Computed values

Crystal, Symmetry, Case, Method, Workfunction [eV]
Sb4Se3Te3, C2/m, "(010) surface, 6.2 Å film", WC, 4.66